Simulation summary

Task: estimate the r²SCAN result for Ca2Cu3AgSn4 in P-4m2.
Answer: nearest neighbours (Cu–Sn) 2.52 Å, nearest neighbours (Ag–Sn) 2.69 Å and nearest neighbours (Ca–Sn) 3.35 Å